Simulation summary

Within r²SCAN+rVV10, one Mg atom on free-standing monolayer 1H-MoTe2 with one Mo vacancy (at the transition state for passing through) (remark: the spin state depends on the k-mesh) is found to have a Hirshfeld moment of Mg of 0.02 μB and a net spin moment of 2 μB.